DFT results

Ca2Ag17 (R-3m) was studied in RPBE (remark: −0.58 eV and +0.45 eV on other faces), where its adsorption energy of O less that of CO by RPBE equals 0.80 eV.
Within RPBE, Pd16B3 (C2/c) (remark: +1.74 eV and +2.09 eV on other faces) is found to have an adsorption energy of O less that of CO by RPBE of 2.13 eV.
TiPd12 (Im-3) was studied in RPBE (remark: +1.67 eV and +1.87 eV on other faces), where its adsorption energy of O less that of CO by RPBE equals 2.23 eV.